Computed values

(100)-oriented tetragonal SrAg2GaS4 surface [I-42m], 16.8 Å thick film by MACE-MPA-0 (machine-learned potential) → surface energy per unit area 0.29 J/m2
(11-20)-oriented rhombohedral FePd3 surface [R-3m], 8.2 Å thick film by r²SCAN+rVV10 → surface energy per unit area 2.16 J/m2
(010)-oriented orthorhombic AgIn2SbTe2 surface [Cmc2_1], 11.8 Å thick film by DFT-PBEsol → surface energy per unit area 0.24 J/m2
(001)-oriented monoclinic ordered Zr0.5Ti0.5O2 surface [P2_1], 5.1 Å thick film by rigid-ion Morse (force field) (remark: doubtful) → surface energy per unit area 3.44 J/m2
(11-20)-oriented rhombohedral BaSrPdAl surface [R3m], 11.0 Å thick film by DFT-r2SCAN → surface energy per unit area 0.57 J/m2
(110)-oriented tetragonal ZrTiCoPd surface [P4mm], 8.3 Å thick film by PET-OMat-S (machine-learned potential) → surface energy per unit area 1.44 J/m2
(100)-oriented monoclinic SrAu3Sn2 surface [C2/m], 8.3 Å thick film by DFT-HSE06 (remark: doubtful: it includes the strain energy of another functional's geometry) → surface energy per unit area 0.54 J/m2
Ir5Pt [P4/mmm], (110) surface, 3.8 Å film by DFT-r2SCAN → surface energy per unit area 2.92 J/m2
(001)-oriented tetragonal HfTa4C5 surface [I4/m], 8.9 Å thick film by PET-OMAD-S (machine-learned potential) → surface energy per unit area 1.67 J/m2
(110)-oriented cubic Rh2CuAl surface [Fm-3m], 10.4 Å thick film by DFT-PBEsol → surface energy per unit area 2.19 J/m2
Gd2OS2 [P21/c], (010) surface, 10.4 Å film by DFT-PBEsol → surface energy per unit area 1.09 J/m2
Ru3GeSi2 [P4/mmm], (110) surface, 6.2 Å film by DFT (LDA) (remark: doubtful: it includes the strain energy of another functional's geometry) → surface energy per unit area 1.95 J/m2
(11-20)-oriented hexagonal Ag3Cu surface [P-6m2], 8.4 Å thick film by DFT (LDA) (remark: doubtful: it includes the strain energy of another functional's geometry) → surface energy per unit area 1.30 J/m2
ScZrRh2 [Fm-3m], (110) surface, 11.4 Å film by DFT-PBEsol → surface energy per unit area 1.61 J/m2
(11-20)-oriented trigonal CrWCN surface [P3m1], 7.0 Å thick film by DFT-HSE06 (remark: doubtful: it includes the strain energy of another functional's geometry) → surface energy per unit area 3.06 J/m2
(010)-oriented monoclinic AgZnInSe3 surface [Cm], 6.2 Å thick film by DFT-r2SCAN → surface energy per unit area 0.38 J/m2